r2SCAN predicts that Al at the Σ5 (001) twist GB in fcc Rh (one solute atom per 0.72 nm²) (remark: this method missed its lab check) has a ΔE_seg for the most stable segregation site, bulk Rh substitutional reference (negative = attractive) of -0.13 eV.